Computed values

| Compound | Space group | Case | Functional | Strain perpendicular to the (11-20) plane [%] |
|---|---|---|---|---|
| InPd4Sc2Zn | R-3m | (11-20) in-plane biaxial strain of -0.75% | r2SCAN | 0.736 |